Formula  Case  Functional  Remark  q(EF = E_VBM), Si [e]  Stable charge state at the Si CBM [e]
O vacancy with added F near the SiO₂/Si(001) interface (model 3)  z = 0.4 Å into amorphous SiO₂, with z = 0 at interface 1  TASK  one site in one model; shallow levels aren't counted; the passivant doesn't stay bonded at the defect; its rebonding leaves an atom further out short of a bond; its depth differs with its charge  0.00  -1
Si vacancy containing 2 H atoms close to the interface between Si₄O₅N₂ and the underlying Si(001)  3.4 angstroms inside the silicon from interface 1  r²SCAN  one site in one model; shallow levels aren't counted  0.00  -1
an O vacancy near the interface of Al2O3 on Si(001)  6.7 Å into the amorphous Al2O3 from interface 2, the lower (001) face of Si against Al2O3, at a site bonded to 3 Al  HISS  one site in one model; shallow levels aren't counted; a lower structure may be missing  2  0.00
a Si vacancy near the interface of HfO2/SiO2 on Si(110)  4.4 Å into the Si from interface 4, the lower (110) face of Si against SiO2, at a site bonded to 4 Si  HSE  one site in one model; shallow levels aren't counted; a nearby site is lower; a lower state of another sort isn't counted; a broken-symmetry spin state  1  -2
nitrogen vacancy with added hydrogen near the interface between Si₃N₄ and (001) silicon  z = 0.3 Å into amorphous Si₃N₄, with z = 0 at interface 1  TASK  one site in one model; shallow levels aren't counted; the passivant doesn't stay bonded at the defect; the defect moves or rebonds away from this site; includes a wider rearrangement of the stack; its depth differs with its charge  2  0.00
interstitial H near the interfaces of Hf₀.₅Zr₀.₅O₂ over SiO₂ on Si(001)  interface 2, first SiO₂/Hf₀.₅Zr₀.₅O₂ contact, site 0.7 Å inside a-SiO₂, coordinated by 1 O at q = +1, by 1 Hf at q = -1  HSE  one site in one model; shallow levels aren't counted; its depth differs with its charge  1  -1